Calculated properties

MACE-MPA-0 (machine-learned potential) gives MgCdSn<sub>2</sub>O<sub>6</sub> in Pmn2<sub>1</sub> a ΔH<sub>f</sub> of -1.86 eV per atom.

GGA-PBE predicts that Sn<sub>2</sub>Ge<sub>7</sub>Si in R3m has a B<sub>0</sub> of 54 GPa.